PBE gives Ag₁₀P₂S₈ICl₃ (Cm) a calculated density of 4.954 g cm⁻³, a mean nearest-neighbor separation of 2.365 Å, an a of 12.96 Å, a lattice parameter b of 15.00 Å, a c of 6.477 Å and a conventional-cell β of 119.8 degrees.
PBEsol gives Cd2HfSnO6 (Cm) a calculated density of 7.585 g cm⁻³, a mean nearest-neighbor separation of 2.059 Å, an a of 12.03 Å, a lattice parameter b of 3.252 Å, a c of 7.225 Å and a conventional-cell β of 106.8 degrees.
PBE predicts that BAl₃N₄ (Cm) has a calculated density of 3.251 g cm⁻³, a mean nearest-neighbor separation of 1.747 Å, an a of 10.97 Å, a lattice parameter b of 2.999 Å, a c of 10.38 Å and a conventional-cell β of 117.9 degrees.
PBEsol gives Sr₃Ca₃Au₂ZnHg (Amm2) a calculated density of 5.779 g cm⁻³, a mean nearest-neighbor separation of 3.141 Å, an a of 4.345 Å, a lattice parameter b of 11.75 Å, a c of 11.74 Å and a mean nearest-neighbour (NN) distance of mercury for a coordination number of 9 of 3.280 Å.
PBE+D3(BJ) gives In₄AlGaSe₃S₃ (Cm) a calculated density of 5.203 g cm⁻³, a mean nearest-neighbor separation of 2.544 Å, an a of 11.28 Å, a lattice parameter b of 3.903 Å, a c of 13.77 Å and a conventional-cell β of 110.6 degrees.
r2SCAN predicts that HfZr₃Al₁₂ intermetallic (Amm2) has a calculated density of 4.708 g cm⁻³, a mean nearest-neighbor separation of 2.821 Å, an a of 5.647 Å, a lattice parameter b of 5.647 Å, a c of 17.16 Å and a mean nearest-neighbour (NN) distance of zirconium for a coordination number of 12 of 2.899 Å.
PBE gives K₂LiLaCl₆ (potassium lithium lanthanum chloride) (Fm3̄m) a calculated density of 2.407 g cm⁻³, a mean nearest-neighbor separation of 2.822 Å and a mean nearest-neighbour (NN) distance of potassium for a coordination number of 12 of 3.764 Å.
Experiment gives BiAlO3 (R3c) a density of 8.201 g/cm³ (perovskite, from unit-cell volume) and a = 5.375, c = 13.393 Å (trigonal). PBEsol gives rhombohedral BiAlO₃ a calculated density of 8.573 g cm⁻³, a mean nearest-neighbor separation of 1.974 Å, an a of 5.363 Å, a c of 13.25 Å and a mean nearest-neighbour (NN) distance of aluminum for a coordination number of 6 of 1.923 Å.